We ran r2SCAN shifted to the HSE06 gap on cubic TaThN3 (Pm-3m, cubic) and found that its direct absorption at 589 nm is 19 per μm and its efficiency of an ideal solar cell 0.5 μm thick by direct absorption is 29.0 %.